AB-type thermal ALD of CoAl (A = Co(acac)2, B = Al(C2H5)3) on mixed Al/Co-terminated CoAl(110), doses: 10 Pa for 2 s then 100 Pa for 10 s, with 5 s purges, acac: acetylacetonate
functional: a mean-field microkinetic model on optB88-vdW//rev-vdW-DF2 (worse than guessing on published processes)
remark: this model missed its lab check; the model has no sink for the precursor's carbon, so any that stays limits growth; no growth of CoAl, with solid Al2O3 favoured; that may be false, as this functional puts deposition too far uphill; the co-reactant alone keeps depositing its own metal; not yet steady
net Al growth per cycle (300 °C): 0.035 atoms/nm²
net Co growth per cycle (300 °C): 0.00 atoms/nm²

thermal ALD cycle ScBr3 → purge → Al(CH3)3 → purge → H2 → purge for Al3Sc on the Al/Sc-terminated (111) surface of Al3Sc, doses: 10 Pa for 2 s then 100 Pa for 10 s then 100 Pa for 10 s, with 5 s purges
functional: a mean-field microkinetic model on r2SCAN+rVV10//rev-vdW-DF2 (worse than guessing on published processes)
remark: this model missed its lab check; saturation is unsure, as dense layers rebuild the surface; no growth of Al3Sc, with solid C favoured; that may be false, as this functional puts deposition too far uphill; the co-reactant alone keeps depositing its own metal; not yet steady
net Al growth per cycle (300 °C): 0.61 atoms/nm²
net Sc growth per cycle (300 °C): 0.00 atoms/nm²

thermal ALD of CuAl2 on Al-terminated θ-CuAl2(001) from [CuCl]3, then Al(CH3)3, then H2, doses: 10 Pa for 2 s then 100 Pa for 10 s then 100 Pa for 10 s, with 5 s purges
functional: a mean-field microkinetic model on RPBE//rev-vdW-DF2 (worse than guessing on published processes)
remark: this model missed its lab check; growth from the precursor alone may be false; saturation is unsure, as dense layers rebuild the surface; growth, off the film's composition, with solid C favoured; the co-reactant alone keeps depositing its own metal
net Al growth per cycle (400 °C): 0.61 atoms/nm²
net Cu growth per cycle (400 °C): 5.2 atoms/nm²

thermal ALD of TiAl on Al-terminated γ-TiAl(110) from Ti(N(CH3)2)4, then AlH(CH3)2, doses: 10 Pa for 2 s then 100 Pa for 10 s, with 5 s purges
functional: a mean-field microkinetic model on optB88-vdW//rev-vdW-DF2 (worse than guessing on published processes)
remark: this model missed its lab check; the model has no sink for the precursor's carbon, so any that stays limits growth; some by-products' volatility is assumed; saturation is unsure, as dense layers rebuild the surface; the cycles deposit an excess of the co-reactant's metal, with solid C favoured; the co-reactant alone keeps depositing its own metal
net Al growth per cycle (400 °C): 97 atoms/nm²
net Ti growth per cycle (400 °C): 0.00 atoms/nm²

thermal atomic layer deposition of Al3Ta from sequential pulses of Ta((CH3)3CN)(N(CH3)2)3 and Al(C2H5)3 on the Al-terminated Al3Ta(110) surface, doses: 10 Pa for 2 s then 100 Pa for 10 s, with 5 s purges
functional: a mean-field microkinetic model on rev-vdW-DF2 (worse than guessing on published processes)
remark: this model missed its lab check; growth from the precursor alone may be false; the model has no sink for the precursor's carbon, so any that stays limits growth; no growth of Al3Ta, with solid TaC favoured; that may be false, as this functional puts deposition too far uphill
net Al growth per cycle (100 °C): 0.00 atoms/nm²
net Ta growth per cycle (100 °C): 0.00 atoms/nm²

thermal ALD of IrAl on Al/Ir-terminated IrAl(110) from IrF6, then Al(N(CH3)2)3, then H2, doses: 10 Pa for 2 s then 100 Pa for 10 s then 100 Pa for 10 s, with 5 s purges
functional: a mean-field microkinetic model on RPBE//rev-vdW-DF2 (worse than guessing on published processes)
remark: this model missed its lab check; saturation is unsure, as dense layers rebuild the surface; self-limited growth, off the film's composition
net Al growth per cycle (300 °C): 0.00 atoms/nm²
net Ir growth per cycle (300 °C): 0.30 atoms/nm²
net Al growth per cycle (400 °C): 0.00 atoms/nm²
net Ir growth per cycle (400 °C): 1.7 atoms/nm²

thermal ALD of NiAl on Al/Ni-terminated NiAl(110) from Ni(CH2CHCH2)Cp, then Al(N(CH3)2)3, then H2, doses: 10 Pa for 2 s then 100 Pa for 10 s then 100 Pa for 10 s, with 5 s purges
functional: a mean-field microkinetic model on optB88-vdW//rev-vdW-DF2 (worse than guessing on published processes)
remark: this model missed its lab check; the model has no sink for the precursor's carbon, so any that stays limits growth; no growth of NiAl, with solid AlN favoured; that may be false, as this functional puts deposition too far uphill; not yet steady
net Al growth per cycle (100 °C): 0.00 atoms/nm²
net Ni growth per cycle (100 °C): 0.00 atoms/nm²

thermal ALD of RuAl on Al-terminated RuAl(100) from Ru(tmm)(CO)3, then Al(CH3CH(CH2)CH3)3, doses: 10 Pa for 2 s then 100 Pa for 10 s, with 5 s purges, tmm: trimethylenemethane
functional: a mean-field microkinetic model on rev-vdW-DF2 (worse than guessing on published processes)
remark: this model missed its lab check; growth from the precursor alone may be false; the model has no sink for the precursor's carbon, so any that stays limits growth; no growth of RuAl, with solid C favoured; that may be false, as this functional puts deposition too far uphill; the co-reactant alone keeps depositing its own metal
net Al growth per cycle (100 °C): 0.00 atoms/nm²
net Ru growth per cycle (100 °C): 0.00 atoms/nm²

thermal atomic layer deposition of RhAl by sequential pulses of RhF6 and AlH3(N(CH3)3) on the Al/Rh-terminated RhAl(110) surface, doses: 10 Pa for 2 s then 100 Pa for 10 s, with 5 s purges
functional: a mean-field microkinetic model on rev-vdW-DF2 (worse than guessing on published processes)
remark: this model missed its lab check; some by-products' volatility is assumed; saturation is unsure, as dense layers rebuild the surface; by-products leave only because the model's crowding weakens their binding; the cycles deposit an excess of the co-reactant's metal, off the film's composition, with solid C favoured; the amount may depend on the film's assumed reach; the co-reactant alone keeps depositing its own metal; the outcome rests on a by-product's vapour pressure, which is very unsure
net Al growth per cycle (400 °C): 1.1e+07 atoms/nm²
net Rh growth per cycle (400 °C): 2.4 atoms/nm²

thermal ALD of Al3Ti on Al-terminated Al3Ti(110) from Ti(CH3CH(CH3)O)4, then Al(CH3)3, doses: 10 Pa for 2 s then 100 Pa for 10 s, with 5 s purges
functional: a mean-field microkinetic model on rev-vdW-DF2 (worse than guessing on published processes)
remark: this model missed its lab check; the model has no sink for the precursor's carbon, so any that stays limits growth; saturation is unsure, as dense layers rebuild the surface; the cycles deposit an excess of the co-reactant's metal, with solid C favoured; the co-reactant alone keeps depositing its own metal
net Al growth per cycle (400 °C): 14 atoms/nm²
net Ti growth per cycle (400 °C): 0.00 atoms/nm²